First-principles data

1. monoclinic CuKSbBr6 (C2, #5): r2SCAN+rVV10 distance between the nearest copper and bromine atoms 2.44 Å, distance between the nearest antimony and bromine atoms 2.68 Å, distance between the nearest potassium and bromine atoms 3.22 Å
2. Pd5Bi6 (Immm): r2SCAN distance between the nearest palladium and bismuth atoms 2.87 Å
3. Fe2RhCu (Cmmm): r2SCAN distance between the nearest iron and copper atoms 2.59 Å, distance between the nearest iron and rhodium atoms 2.59 Å
4. Sr4LaO(BO3)3 (Cm): r2SCAN distance between the nearest boron and oxygen atoms 1.38 Å, distance between the nearest lanthanum and oxygen atoms 2.34 Å, distance between the nearest strontium and oxygen atoms 2.47 Å
5. monoclinic C4H4CoN2O6V2 (C2/c, #15): r2SCAN+rVV10 distance between the nearest carbon and hydrogen atoms 1.08 Å, distance between the nearest carbon and nitrogen atoms 1.33 Å, distance between the nearest vanadium and oxygen atoms 1.64 Å, distance between the nearest cobalt and oxygen atoms 1.94 Å
6. tetragonal GaZnY2 (P4/mmm, #123): r2SCAN distance between the nearest yttrium and zinc atoms 3.08 Å, distance between the nearest yttrium and gallium atoms 3.09 Å
7. tetragonal Ga9In2Ag (P4/mmm, #123): r2SCAN distance between the nearest silver and gallium atoms 2.78 Å, first-neighbor distance r(Ga–Ga) 2.78 Å, distance between the nearest indium and gallium atoms 3.02 Å
8. trigonal Cu2CeCs3Br9 (P-3m1, #164): r2SCAN+rVV10 distance between the nearest copper and bromine atoms 2.53 Å, distance between the nearest cerium and bromine atoms 2.84 Å, distance between the nearest cesium and bromine atoms 3.74 Å